Calculated properties

Ag3AmSe3 (silver americium selenide) (space group R-3) by r²SCAN → states at the Fermi level 0.45 per eV per atom
Pt-In-Al compound Pt2InAl (space group P63/mmc) by r²SCAN → states at the Fermi level 0.26 per eV per atom
Sc2Ni12Ge7 (space group P-6) by r²SCAN → states at the Fermi level 0.38 per eV per atom
Sr-Pd-Sn compound Sr2PdSn3 (space group Cm) by r²SCAN → states at the Fermi level 0.27 per eV per atom
CuS2 (copper sulfide) (space group Pnnm) by r²SCAN → states at the Fermi level 0.42 per eV per atom
AuRhSnS3 (gold rhodium tin sulfide) (space group Cmcm) by r²SCAN → states at the Fermi level 0.29 per eV per atom
YRuRhSi2 (yttrium ruthenium rhodium silicide) (space group I-4m2) by r²SCAN → states at the Fermi level 0.32 per eV per atom
La-Ni-Zn compound La2Ni9Zn (space group Cmmm) by r²SCAN → states at the Fermi level 0.71 per eV per atom
Y-Mg-Ga compound YMgGa4 (space group P-6m2) by r²SCAN → states at the Fermi level 0.26 per eV per atom
Ho2Pt9Ge3 (holmium platinum germanide) (space group C2/c) by r²SCAN → states at the Fermi level 0.32 per eV per atom
Ta-Pd-Sn compound Ta2Pd9Sn (space group P4/mmm) by r²SCAN → states at the Fermi level 0.59 per eV per atom
LaRh2GeN (space group Cmcm) by r²SCAN → states at the Fermi level 0.71 per eV per atom
ScZr2Ti2 (space group P4/mbm) by r²SCAN → states at the Fermi level 1.20 per eV per atom
Sc2VCo3 (space group R-3m) by r²SCAN → states at the Fermi level 0.67 per eV per atom
USbS (space group P4/nmm) by r²SCAN → states at the Fermi level 0.50 per eV per atom
La-Pd-Au compound La3Pd2Au3 (space group Cmcm) by r²SCAN → states at the Fermi level 0.51 per eV per atom
LaCu4P3 (space group P4/nmm) by r²SCAN → states at the Fermi level 0.14 per eV per atom
Ni-Pt compound Ni3Pt (space group Pmmm) by r²SCAN → states at the Fermi level 1.22 per eV per atom
Mg-Ga-Al compound MgGa12Al6 (space group R-3m) by r²SCAN → states at the Fermi level 0.34 per eV per atom
La3In3AlGe2 (lanthanum indium aluminum germanide) (space group P-62m) by r²SCAN → states at the Fermi level 0.38 per eV per atom
MnSn3Se4 (manganese tin selenide) (space group Cmmm) by r2SCAN+rVV10 → states at the Fermi level 0.004 per eV per atom
MgCu2Al (space group Fm-3m) by r²SCAN → states at the Fermi level 0.22 per eV per atom
Zr2Co21B6 (zirconium cobalt boride) (space group Fm-3m) by r²SCAN → states at the Fermi level 0.97 per eV per atom
Ca-Pd-Zn compound Ca3Pd4Zn4 (space group Immm) by r²SCAN → states at the Fermi level 0.38 per eV per atom
Y-Sc-Fe compound YSc2Fe (space group P4/mmm) by r²SCAN → states at the Fermi level 1.23 per eV per atom
Co5Ge2 (space group P63cm) by r²SCAN → states at the Fermi level 0.81 per eV per atom
Ca-Zn-Al compound Ca2Zn2Al (space group C2/m) by r²SCAN → states at the Fermi level 0.55 per eV per atom
NiRuGe4 (nickel ruthenium germanide) (space group I4/mcm) by r²SCAN → states at the Fermi level 0.37 per eV per atom
La3Pd4Ge2Si2 (space group Immm) by r²SCAN → states at the Fermi level 0.67 per eV per atom
La4In2C (lanthanum indium carbide) (space group I41/amd) by r²SCAN → states at the Fermi level 0.73 per eV per atom
Ir2CuGa2 (space group P4/mbm) by r²SCAN → states at the Fermi level 0.29 per eV per atom
Ho-Pt-Ga compound Ho3Pt2Ga9 (space group Immm) by r²SCAN → states at the Fermi level 0.27 per eV per atom